First-principles data

## vacuum-separated HfO2 (111) slab containing 5 cation layers and constructed from the monoclinic structure (space group P21/c), HCl coverage of 3 per 49 Å² on each side
one-shot HSE06 on r2SCAN+rVV10 orbitals and geometries results
remark: not checked against measurements
surface energy σ (mean of both faces, relative to the crystal and free HCl at 0 K): 0.17 J/m2
excess energy over the bulk monoclinic (P21/c) polymorph and free HCl molecules at 0 K: 52.9 meV per cation
adsorption energy per HCl relative to the bare film (negative if favorable): -1.189 eV

## a free-standing (-111) film of 5 cation layers cut from monoclinic (P21/c) ZrO2, with 1 × (O replaced by 2 F) on each face per 44 Å² cell
r2SCAN+rVV10 results
remark: not checked against measurements
surface energy σ (mean of both faces, relative to the crystal and free HF and H2O at 0 K): 0.45 J/m2
energy measured from bulk monoclinic (P21/c) and reservoirs of free HF and H2O at 0 K: 123.5 meV per cation
reaction energy relative to the bare film per O replaced by 2 F, consuming HF and releasing H2O (negative if favorable): -2.539 eV
unsigned vacuum potential jump ΔV_vac between opposite faces: 0.00 eV
ionisation potential shift relative to the clean slab (measured from the bulk valence band maximum, averaged over the two faces): 0.18 eV

## vacuum-separated Hf0.5Zr0.5O2 (-101) slab containing 8 cation layers and constructed from the monoclinic structure (space group P21/c), layered Hf/Zr ordering, 3 adsorbed H2O per face, 35 Å² surface cell
r2SCAN on r2SCAN+rVV10 geometries results
remark: the same calculation in r2SCAN+rVV10 missed its lab check
surface energy σ (mean of both faces, relative to the crystal and free H2O at 0 K): -0.32 J/m2
adsorption energy per H2O relative to the bare film (negative if favorable): -1.344 eV